r2SCAN+rVV10 gives the etch step COF2(g) → COF (on 1 N) + F (on 1 Si) (COF2 breaking its C-F bond) on β-Si$_{3}$N$_{4}$(10-10) (clean surface) (computational cell spanning 1.32 nm² in the surface plane) (remark: charges from the smooth valence density) a QTAIM charge of the reacting N atom in the transition state of -2.27 e, a QTAIM charge of the reacting Si atom in the transition state of 3.11 e, a QTAIM charge of the reacting C atom in the transition state of 2.31 e and a QTAIM charge of the reacting F atom in the transition state of -0.68 e.